Simulation summary

HSE06 gives ordered Cd₀.₂₅Zn₀.₃₇₅Hg₀.₃₇₅S₀.₂₅Te₀.₇₅ in C2 (remark: doubtful: it includes the strain energy of another functional's geometry) an energy of mixing ΔE_mix (reference states: CdHg₃STe₃ and CdZn₃STe₃, both in space group Pmm2) of 0.341 meV per atom.